DFT results

Compound & Symmetry & Functional & Worst-axis ρ0λ [×10⁻¹⁶ Ω m²] \\
\hline
Hf2Te3 & R-3, rhombohedral & r²SCAN+rVV10 & 300 \\
BaAu3P & Cmcm & r²SCAN & 25.6 \\